DFT results

| formula | space group | system | functional | remark | result |
|---|---|---|---|---|---|
| alpha-aluminum oxide | R-3c, No. 167 | (C_Al–Mg_Al) defect complex, charge +1, spin 1/2, about C1 symmetry, nucleus: O with 2 Al at 1.82 to 1.91 Å and 1 Mg at 1.96 Å, with the most spin | r2SCAN on HSE06 geometries | in a test radical the isotropic part was over 25% off the all-electron value | ¹⁷O A_iso -91.2 MHz; axial component of the ¹⁷O hyperfine tensor, (A∥ − A_iso)/2 -115 MHz |
| added fluorine atom in amorphous WN | - | averaged over the simulated samples | r2SCAN | not checked against measurements; a cell of the glass isn't fully settled; a most stable site has a host atom moved to another place, and a lower one may have been missed; a learned potential made the glass | ΔE_ZPE for the solution energy at the most stable site from F2(g) 0.03 eV |
| a-InZnO (In:Zn = 1:3) | - | Zn atom (bonded to 4 O; 3.52 Å from the defect) at an O vacancy (charge +2; the missing O was bonded to 1 In and 3 Zn; nearest metals Zn at 2.1 Å, Zn at 2.1 Å, In at 2.5 Å, Zn at 2.8 Å and In at 3.3 Å) | HSE06 on r2SCAN geometries | such values missed their lab check; a learned potential made the glass | ⁶⁷Zn quadrupolar coupling constant C_Q -17.6 MHz |
| O vacancy near the interface of ZrO2 on SiO2 on Si(001) | - | 0.4 Å on the a-SiO2 side of interface 3, the second one between SiO2 and ZrO2, at a site bonded to 1 Si + 2 Zr | TASK | one site in one model; one charge is only metastable; the same calculation in HSE06 missed its lab check | thermodynamic transition level ε(+2/0) relative to the Si valence band maximum -0.33 eV |
| monoclinic HfO2 | P21/c | In on Hf's site next to interstitial Li, charge -1, spin 1/2, about C1 symmetry, nucleus: Hf with 7 O at 2.04 to 2.24 Å, 3.31 Å from the atom with the most spin | HSE06 | hardly checked against measurements for such a metal; this charge is never the stable one; the orbital term is left out, and may be large; the isotropic part lacks core polarization | ¹⁷⁷Hf Fermi contact hyperfine interaction 14.0 MHz; ¹⁷⁷Hf anisotropic hyperfine parameter b (A∥ = a + 2b) -0.84 MHz |
| gas-phase dissociative electron attachment e⁻ + Pt(OH)(Me-amd) → Pt(Me-amd) + OH⁻ | - | Me-amd: N,N'-dimethylacetamidinato | B2GP-PLYP-D3(BJ)//ωB97X-D3(BJ) | not checked against measurements | thermochemical threshold E_th(0 K) 2.53 eV |
| a-InZnO (In:Zn = 5:1) | - | O atom (bonded to 3 In and 1 Zn; 3.57 Å from the defect) at interstitial H (charge +1; as a hydroxyl; nearest metals In at 2.6 Å, In at 2.8 Å, In at 2.9 Å, In at 2.9 Å and In at 3.1 Å) | r2SCAN | such values missed their lab check; a learned potential made the glass | C_Q(¹⁷O) -2.32 MHz; asymmetry η_Q of the quadrupole coupling tensor 0.51 |
| a-InGaO (In:Ga = 3:1) | - | O atom (of a hydroxyl; neighbours Ga at 2.11 Å (which has 6 O), In at 2.27 Å (6 O), In at 2.57 Å (6 O); H at 0.974 Å; 0.97 Å from the defect) at interstitial H (charge +1; as a hydroxyl; nearest metals Ga at 2.4 Å, In at 2.6 Å, In at 2.7 Å, In at 2.8 Å and In at 3.1 Å) | r2SCAN with half a core hole | such values missed their lab check; a learned potential made the glass | change in oxygen K-edge X-ray absorption onset energy from that of the same atom without the defect 1.90 eV; centre-of-gravity shift of the O K-edge absorption spectrum with respect to the same atom in the defect-free cell 1.26 eV |
| monolayer WS2 | - | one impact of a neutral 15 eV Ar atom, along the surface normal, aim point offset 0.1 Å from the uppermost W atom, line of flight 1.77 Å from a top-layer S and 1.80 Å from a second top-layer S, substrate at 0 K, depths positive below the host's highest atom, negative above | r2SCAN molecular dynamics | one trajectory, not a mean | distance from the projectile to the nearest atom at 1.3 fs 3.73 Å; distance from the projectile to the nearest atom at 8.9 fs 3.18 Å; distance from the projectile to the nearest atom at 16.7 fs 2.67 Å; distance from the projectile to the nearest atom at 25.2 fs 2.28 Å; distance from the projectile to the nearest atom at 31.6 fs 2.16 Å; distance from the projectile to the nearest atom at 50.4 fs 2.33 Å |
| amorphous 2:1:1 indium-gallium-zinc oxide | - | In atom (bonded to 6 O; 3.85 Å from the defect) (the higher in shift of 2 such) at an O vacancy holding two H (charge 0; as two H on metals; the missing O was bonded to 3 In; nearest metals In at 1.9 Å, In at 2.1 Å, In at 2.3 Å, In at 3.1 Å and Ga at 3.4 Å) | r2SCAN | not checked against measurements; a learned potential made the glass; with the core hole its sign may differ | initial-state contribution to the In 1s binding energy shift from the average over In atoms in the defect-free film -0.08 eV; In 1s BE shift (initial state only, same atom, defective minus pristine) -0.08 eV |
| zinc blende ZnO co-doped with 8.33% Li and 8.33% B on the cation sites | - | relaxed lattice parameters and positions (zero stress), one Zn40Li4B4O48 SQS, no configurational averaging | HSE06 on r2SCAN+rVV10 geometries | this method missed its lab check | theoretical E_gap (counting any defect levels) 2.8 eV |
| wurtzite aluminum nitride | - | (Hf_Al–Zr_Al) defect complex, charge -1, spin 1/2, about Cs symmetry, nucleus: Al with 4 N at 1.87 to 1.89 Å, 2.82 Å from the atom with the most spin, mean of 2 alike | PBEsol on HSE06 geometries | the isotropic part lacks core polarization | isotropic ²⁷Al HFCC 5.61 MHz; axial part b of the aluminum-27 hyperfine interaction (A∥ = A_iso + 2b) 2.27 MHz |
| amorphous form of Ga2O3 | - | Ga atom (bonded to 4 O at 1.81 to 1.86 Å), undefected host, quenched structure no. 5 | r2SCAN | such values missed their lab check; a learned potential made the glass | ⁷¹Ga quadrupolar coupling constant C_Q 11.1 MHz; asymmetry η_Q of the quadrupole coupling tensor 0.68 |
| P42/nmc tetragonal Hf0.75Zr0.25O2 containing 3.12% germanium on the metal sites | - | relaxed lattice parameters and positions (zero stress), one Hf23Zr8GeO64 SQS, no configurational averaging | PBEsol | the same calculation in r2SCAN+rVV10 missed its lab check | ΔE vs. Pca2_1 33.0 meV per formula unit |
| initially clean Nb(110) after adsorption of 13.0 N atoms per nm² | - | 0.92 nm² surface cell | RPBE//r2SCAN+rVV10 | a rebuilt layer, which a real surface needn't reach; r2SCAN+rVV10 missed its lab check on level shifts | surface work function 3.92 eV; work function change relative to the unmodified surface -0.47 eV |
| wurtzite GaN with P on 2.08% of the anion sites | - | stress-free, Ga48PN47 cell | r2SCAN+rVV10 | not checked against measurements | piezoelectrically stiffened longitudinal sound velocity along the c axis 8.12 km/s |
| AlP (F-43m) with Mg on 6.25% of the Al sites (1.5×10²¹ cm⁻³) | - | periodic array of neutral dopants, at the undoped r2SCAN lattice, site symmetry -43m | r2SCAN | not checked against measurements | mean NN distance d_NN of Mg 2.486 Å; shift of Mg away from its nominal lattice site 0.00 Å; avg. NN bond length of the replaced host atom (undoped) 2.372 Å |
| interstitial O near the interface of SiO2 on the polar faces of GaN | - | 6.2 Å into the amorphous SiO2 from interface 1, the Ga face, (0001), of GaN against SiO2, bonded to 1 O + 1 Si at charge +1, bonded to 1 Ga + 1 Si at charge -2, Fermi level at the VBM of GaN, against O2 molecules | r2SCAN | one site in one model; its depth differs with its charge; not checked against measurements | formation energy of the +1 charge state 2.10 eV; formation energy of the -1 charge state 2.05 eV; formation energy of the -2 charge state 4.16 eV |
| a-InZnO (In:Zn = 2:1) | - | In atom (bonded to 5 O at 2.08 to 2.25 Å), undefected host, quenched structure no. 7 | HSE06 on r2SCAN geometries | such values missed their lab check, which had only other elements; a learned potential made the glass | ¹¹⁵In C_Q 173 MHz |
| CHCHC(C)CHCH* on Si-terminated HfSi(210) (cell axes b < c < a) | - | - | optB88-vdW//rev-vdW-DF2 | the same calculation in rev-vdW-DF2 missed its lab check | formation energy referenced to gas-phase CH4 and H2 7.03 eV |
| cubic scandia | - | (N_O–Zr_Sc) defect complex, charge state -2, at the Sc site coordinated by 6 O at 2.08–2.16 Å | r2SCAN | - | Bader effective charge of an individual O atom at a distance of 3.8 Å from the defect center -1.38 e; Bader effective charge of an individual Sc atom at a distance of 4.0 Å from the defect center 2.06 e; Bader effective charge of an individual O atom at a distance of 4.1 Å from the defect center -1.39 e; Bader effective charge of an individual Sc atom at a distance of 4.4 Å from the defect center 1.96 e |
| boron arsenide | F-43m, No. 216 | C on As's site at the As core of the 90° Shockley partial, Burgers vector 1/6⟨112⟩, line along ⟨110⟩, glide plane (111), core structure: glide set, with the double-period reconstruction, one defect per 13.5 Å of line | HSE06 on r2SCAN geometries | not checked against measurements | equilibrium charge state q at the dislocation core for E_F = E_VBM + 46% of E_g -1 e; stable q (bulk site, E_F 46% of the way from VBM to CBM) -1 e |
| beta-silicon nitride | P63/m, No. 176 | (Ti_Si–Va_N) defect complex, 3-coordinate N site, mean N–Si bond length 1.73 Å, spin-only moments 1 μB (charge 0) and 0 μB (charge -1) | HSE06 + one-dimensional multiphonon theory | other routes probably dominate; depends on where the coupling is taken; such values missed their lab check badly, and real capture can be far faster | direct multiphonon hole capture cross-section at room temperature, charge state -1 6.4e-22 cm²; direct multiphonon hole capture cross-section at 150 K, charge state -1 4.3e-22 cm²; direct multiphonon hole capture cross-section at 450 K, charge state -1 1.9e-21 cm²; nonradiative hole capture coefficient at room temperature, direct multiphonon emission, for a centre initially in charge state -1 7.4e-15 cm³/s; E_a(σ_p) near 300 K, q = -1 before capture 0.05 eV |
| a-InGaO (In:Ga = 1:5) | - | O atom (bonded to 3 Ga; 2.50 Å from the defect) at interstitial H (charge -1; as H on metal; nearest metals Ga at 1.6 Å, Ga at 2.3 Å, Ga at 2.4 Å, Ga at 2.9 Å and In at 3.2 Å) | LAK on r2SCAN geometries | such values missed their lab check; a learned potential made the glass; usually not the lowest form at this charge | C_Q(¹⁷O) 6.00 MHz |